First-principles data

CuNb (space group #194) by MACE-MPA-0 (machine-learned potential) → volume 16.8 Å³ per atom
MgZn2O3 (space group I4/mmm), -0.75% uniaxial strain along [001] by PBEsol (remark: without LO-TO splitting) → highest zone-center phonon frequency 522 cm⁻¹